DFT results

At the PBEsol ΔSCF on r2SCAN+rVV10 geometries level, a surface O atom (bonded to 3 Zn, and to Al of the adsorbate; 0.1 Å above the adsorbate-free surface's top heavy atom; O-Zn 2.00 to 2.12 Å, O-adsorbate Al 1.81 Å) beside the adsorbed product of the step AlMe2(OiPr) → AlMe(OiPr)* + Me* on pristine (10-10)-oriented slab of wurtzite-phase ZnO (coverage 0.75 per nm²) (remark: its lab check passed, but had no case like this; the product may have lower forms) shows an O 1s core ionization energy (relative to the vacuum level of the surface with no adsorbate, calibrated using one experimental peak) of 535.75 eV and a XPS chemical shift of O 1s from the substrate component of 0.14 eV.